compound & symmetry & case & theory & remark & result \\
\hline
Cl at the Σ17 (410)[001] symmetric tilt grain boundary in fcc Cu & - & one solute atom per 0.79 nm² & DFT (r2SCAN) & not checked against measurements & ΔE$_{seg}$,FS from substitutional bulk Cu, minimum-energy site on either fracture surface, negative if bound -4.21 eV \\
the gas-phase ion-pair formation e⁻ + MoCp(CO) → MoCp⁻ + CO⁺ + e⁻ & - & - & r2SCAN-D4//ωB97X-D3(BJ) & not checked against measurements; a ground state's spin is unsure & thermochemical threshold E$_{th}$(0 K) 15.16 eV \\
an O vacancy near the interface of amorphous SiO2 on amorphous InGaZnO4 (model 2) & - & 1.2 Å into the amorphous InGaZnO4 from interface 1, total charge +1, reaction: H in the O vacancy → the vacancy + H on a nearby anion & DFT (r2SCAN) & one path at one site in one model; not checked against measurements & E$_{TS}$ − E$_{IS}$ 1.35 eV \\
α-quartz silica & P3$_2$21, trigonal & point defect N$_{\mathrm{O}}$, net spin moment: 1 μB for charge 0, 0 μB for charge -1 & hybrid DFT (HSE06) & such energies were too low in their lab check & vertical PL energy, conduction band electron captured by the defect at q = 0 2.73 eV; vertical absorption energy for exciting an electron from the defect at charge -1 to the conduction band 5.38 eV; vertical optical emission energy, defect to valence band, charge -1 before capture 2.45 eV; Franck-Condon photoionization energy for hole release from charge 0 5.10 eV \\
YCd3 & Fm-3m & r2SCAN structure & r2SCAN+SOC + Boltzmann transport with a constant mean free path & not checked against measurements & orbital contribution to the transverse MR ratio (3-axis avg., B·λ = 100 T·nm) 0.33 %; orbital contribution to the transverse MR ratio (3-axis avg., B·λ = 1000 T·nm) 12 %; longitudinal Lorentz-force magnetoresistance Δρ/ρ$_0$ (three-axis mean, B × mean free path = 100 T nm) 0.37 %; longitudinal Lorentz-force magnetoresistance Δρ/ρ$_0$ (three-axis mean, B × mean free path = 1000 T nm) 12 % \\
pseudomorphic Os/Ag(110) & - & - & r2SCAN+rVV10 & this method missed its lab check on wetting & energy change per atom on transferring metal from its unstrained bulk to monolayer 1 (negative when it wets) 3.64 eV; layer-resolved formation energy per atom, ML 2, relative to unstrained bulk metal -0.48 eV; Δγ = (E$_{ML}$/sub − E$_{sub}$ − N E$_{bulk}$)/A 4.97 J/m2; cohesive energy per atom of the first monolayer on the substrate, including film–substrate bonding, vs. free atoms (positive = bound) 4.92 eV; burial energy per atom of the first monolayer, below the substrate's top layer -0.77 eV \\
InP(100)-(2×2), ending in P dimers with one H each & - & etch step *In + *PH + HF(g) + NH3(g) → *In-F + *PH-H + NH3(g) (HF splitting its H-F bond over In and PH, with NH3 as the proton's relay), lateral cell area of 1.39 nm² & RPBE//r2SCAN+rVV10 & not checked against measurements & activation barrier relative to the adsorbed state 0.84 eV; relative energy of the transition state, with the separated reactants as zero 0.21 eV; reverse activation barrier relative to the adsorbed products 0.41 eV \\
bare Pnma-NiSi(010) (shortest cell edge along b) & - & surface Si atom (bonded to 4 Ni and Si, and to N of the adsorbate; level with the adsorbate-free surface's top heavy atom) beside intact adsorbed HNMe2, coverage = 0.89/nm2 & RPBE ΔSCF on r2SCAN+rVV10 geometries & its lab check passed, but had no case like this; the thin slab distorts; the surface is metastable, as it has a lower form & binding energy of the Si 2p3/2 photoemission line (zero at the Fermi level, calibrated using one measured line) 99.88 eV; binding energy offset of the silicon 2p3/2 photoemission peak from the substrate's own peak 0.21 eV \\
the Si-terminated fluorite CoSi2(111) / 3 atomic planes of Ta-terminated rock-salt TaN(111) / Si-terminated fluorite CoSi2(111) junction & - & listed from the bottom up, matched at 9:13:9 surface cells, strained by up to 0.4%, each crystal's close-packed rows turned from the last one's by 14° then 14°, the two leads aligned & DFT (r2SCAN) & an idealized interface & interlayer spacing at the TaN/top CoSi$_2$ interface 2.01 angstrom; shortest N–Si interatomic distance at the upper CoSi$_2$/TaN interface 3.34 angstrom; shortest N–Co interatomic distance at the upper CoSi$_2$/TaN interface 3.29 angstrom; shortest Ta–Si interatomic distance at the upper CoSi$_2$/TaN interface 2.43 angstrom; shortest Ta–Co interatomic distance at the upper CoSi$_2$/TaN interface 2.68 angstrom \\
one NO molecule on free-standing monolayer h-BN with a triangular nine-atom hole (six B and three N) whose 9 rim atoms each carry one H & - & in its physisorption well on the way in & r2SCAN+rVV10 & - & minimum molecule–sheet distance d(N_mol–B_sheet) 3.31 angstrom; N-O bond length in the molecule 1.159 Å; max. atomic displacement (sheet) 0.12 angstrom; total magnetization 1 μ_B \\
isolated neutral Si–La atom pair & - & energy: CM frame, scattering: classical, potential: repulsive part, state: lowest found & scalar-relativistic PBE0 & not checked against measurements & transport cross-section σ$_{tr}$ at E = 100 eV 4.55 Å²; transport cross-section σ$_{tr}$ at E = 300 eV 2.61 Å²; transport cross-section σ$_{tr}$ at E = 1000 eV 1.27 Å²; transport cross-section σ$_{tr}$ at E = 3000 eV 0.607 Å² \\
the reaction Al(C2H5)2(EtCp)* → Al(C2H5)(EtCp)* + C2H5* on Al/Co-terminated CoAl(110) & - & - & rev-vdW-DF2 & this method missed its lab check & E$_{TS}$ − E$_{IS}$, with the adsorbed reactant as initial state 0.02 eV; transition-state energy referenced to the vapor-phase reactant -3.05 eV \\
the reaction CH2C(OH)CHCO* → CH2C(O)CHCO* + H* on Rh(111) & - & - & harmonic transition-state theory on RPBE//rev-vdW-DF2 & - & log10 k$_{fwd}$ (s⁻¹) at 200 °C 7.3; log10 k$_{fwd}$ (s⁻¹) at 300 °C 8.2; log10 k$_{fwd}$ (s⁻¹) at 400 °C 8.9; common logarithm of the rate constant of the back reaction in s⁻¹ per site, at 300 °C and unit coverages 6.0; log10 of the fraction of gas-phase collisions with the surface that lead to reaction at 300 °C -0.4 \\
initially bare monoclinic ZrO2(-111), after replacing 1.5 O per nm² by 2 Cl each & - & removal of one surface atom as ZrCl4(g), 1.33 nm² cell & r2SCAN+rVV10 & not checked against measurements; an upper bound & lowest removal energy found among the sites, with any ligands supplied by the surface 8.75 eV \\
a-HfO$_2$/a-InGa$_3$Zn$_2$O$_8$ interface with a nearby oxygen vacancy & - & 6.3 Å into the amorphous InGa3Zn2O8 from interface 1, total charge +1, reaction: H in the O vacancy → the vacancy + H on a nearby anion & r2SCAN + harmonic transition-state theory & one path at one site in one model; only H's modes are counted; no tunnelling; not checked against measurements & ratio of forward rate constants for H and D, k$_f$(H)/k$_f$(D), at 125 °C 1.9; ratio of forward rate constants for H and D, k$_f$(H)/k$_f$(D), at 400 °C 1.6 \\
unpassivated Ir(111) surface & - & reaction C5H5* → C5H4* + H* (ligand's decomposition on a metal; following CpH → C5H5* + H), 1.02 nm² slab cell & rev-vdW-DF2//r2SCAN+rVV10 & - & activation energy 1.20 eV; activation energy for the back reaction 0.37 eV \\
(Zn, Si)-codoped w-AlN with Zn on 8.33% and Si on 8.33% of cation sites & - & (0001) film, -2% biaxial strain, Al$_{40}$Zn$_4$Si$_4$N$_{48}$ SQS cell, homogeneous polarization switching via the h-BN-like structure & DFT (r2SCAN) & the same calculation in r2SCAN+rVV10 missed its lab check; real films switch at far lower fields & intrinsic switching field from the maximum slope of the energy path, forward 48.8 MV/cm; ideal coercive field from the steepest point of the switching energy profile, backward 49.0 MV/cm \\
Pt(111) without adsorbates & - & one impact of a neutral 14.3 eV Xe atom, incident axis tilted 45° from the surface normal, two top-layer Pt atoms 1.61 and 1.20 Å off axis, slab T = 0 K, at the time step of largest force on the projectile & PBEsol on r2SCAN geometries & not checked against measurements; one trajectory, not a mean & potential energy relative to the slab at rest and the projectile at infinity 3.89 eV \\
gaseous PtCl(CO)⁺ & - & singlet, cation of: carbonylchloroplatinum & ωB97X-D3(BJ) & - & Pt–Cl distance 2.166 angstrom; Pt–C distance 1.845 angstrom; C–Pt–Cl interatomic angle 93 deg \\
amorphous InGaZnO4 of low density (4.75 g/cm³) & - & O atom (bonded to 1 In, 1 Ga and 1 Zn; 3.92 Å from the defect) (the higher in coupling of 2 such) at interstitial H (charge +1; as a hydroxyl; nearest metals Zn at 2.5 Å, Ga at 2.6 Å, Zn at 2.6 Å, In at 2.6 Å and In at 2.8 Å) & DFT (r2SCAN) & such values missed their lab check; a learned potential made the glass & C_Q(¹⁷O) 4.25 MHz; η (EFG) 0.20 \\
zb-Al$_{0.75}$Sc$_{0.25}$N with 6.25% of the cations replaced by Be and 2.08% of the N sites left vacant for charge compensation & - & zero external stress, random alloy modelled by one Al$_{33}$Sc$_{12}$Be$_3$N$_{47}$ SQS & r2SCAN+rVV10 & - & CN_eff(N) 3.8; mean bond length at N sites 1.914 angstrom \\
substrate-free TiO$_2$ film (tetragonal rutile, P42/mnm) with (001) orientation and 16 layers of cations & - & adsorbate-free & r2SCAN+rVV10 & not checked against measurements; the k-mesh can miss a band edge & two-surface average ionization energy (IE) 6.11 eV; E$_{ea}$ averaged over the two sides 3.75 eV; calculated bandgap energy (counting any surface states) 2.36 eV \\
dissociation of Al(acac)* into Al* and acac* on Ru(10$\bar{1}$1) & - & acac: acetylacetonate & harmonic transition-state theory on rev-vdW-DF2 & this method missed its lab check on barriers; the barrier may be too low, as DFT didn't follow the whole path & log10 k$_{fwd}$ (s⁻¹) at 200 °C -0.7; log10 k$_{fwd}$ (s⁻¹) at 300 °C 1.8; log10 k$_{fwd}$ (s⁻¹) at 400 °C 3.5; common logarithm of the rate constant of the back reaction in s⁻¹ per site, at 300 °C and unit coverages 2.6 \\
amorphous In-Ga-Zn oxide (In:Ga:Zn = 2:1:1) & - & O atom (bonded to 2 In, 1 Ga and 1 Zn at 1.84 to 2.25 Å), defect-free, quenched sample 2 & DFT (r2SCAN) & such values missed their lab check; a learned potential made the glass; the sign means little, as η is near 1 & C_Q(¹⁷O) -3.00 MHz; η (EFG) 0.91 \\